Calculated properties

The (100) surface of GeZrO4 [Cmmm] (13.2 Å film) was studied in HSE06@PBE, where its theoretical minimum direct band gap equals 2.709 eV. Within PET-MAD-S 1.6 (machine-learned potential), Vac_Mg (q = 0) (4-fold site) in Pb2Mg3As2O2 [No. 139] (vs. pure elements, 36 atoms/cell) is found to have a defect formation enthalpy ΔHf of 4.86 eV. Nb substituting for Mo in MoRu [P-6m2] (1 in 18) was studied in r²SCAN, where its density of states N(E) averaged over approximately EF ± 0.4 eV equals 0.914 states/eV per atom. Within r2SCAN+D4, Sb4Se3TeS2 [No. 8] (remark: doubtful: it includes the strain energy of another functional's geometry) is found to have a formation energy per atom of -0.25 eV atom⁻¹. Sc2GaAlO6 [No. 146] was studied in PBE+rVV10L (remark: doubtful), where its reciprocal of the direction-averaged inverse hole effective mass equals 1.289 m_0. The (11-20) facet of ordered Mg0.25Zn0.75O [No. 160] (6.5 Å thick film) was studied in PBEsol, where its mean distance to the closest neighbouring atom equals 1.902 angstrom, its geometric slab thickness excluding atomic radii equals 4.887 angstrom and its shortest interatomic distance equals 1.847 angstrom. The (11-20) facet of CuPt-ordered Ga0.5Al0.5As (12.1 Å thick film) was studied in HSE06@PBE, where its VBM depth below vacuum equals 5.49 eV. Within HSE06@PBE, Vac_Se (q = 0) in pseudocubic cadmium indium selenide (28-atom supercell) is found to have a theoretical maximum bandgap in the neighbourhood of the Fermi energy of 1.883 eV and a theoretical energy separation between the highest filled and lowest empty states of 1.883 eV. Experiment gives undoped CdIn2Se4 (α, P-42m) a band gap of 1.61 eV (83 K, indirect, photoconductivity). The (010) facet of TaNbAsP [No. 44] (3.4 Å thick film) was studied in PET-OMat-S (machine-learned potential), where its γ_surf equals 1.81 J m-2. Within vdW-DF, the (11-20) facet of Mg2CdZnO4 [No. 160] (6.2 Å thick film) is found to have a γ_surf of 1.58 J m-2. The (11-20) facet of ordered ZnSe0.5Te0.5 [No. 156] (4.2 Å thick film) was studied in HSE06@PBE, where its theoretical band gap equals 3.51 eV. In the lab, bulk ZnSe0.5Te0.5 (alloy, F-43m) shows a band gap of 2.12 eV. TiCuSb [No. 194] was studied in PBE, where its a-axis lattice constant equals 4.523 angstrom and its unit-cell edge length c equals 5.786 angstrom.